First-principles data

HSE06 on r²SCAN geometries gives a Ga atom (bonded to 4 O; 3.93 Å from the defect) at an O vacancy (charge 0; the missing O was bonded to 2 Ga and 1 Zn; nearest metals Ga at 1.3 Å, Zn at 1.9 Å, Ga at 2.5 Å, Ga at 3.1 Å and Zn at 3.4 Å) in amorphous InGaZnO4 (remark: such values missed their lab check; a learned potential made the glass) a ⁷¹Ga quadrupolar coupling constant C_Q of -11.8 MHz.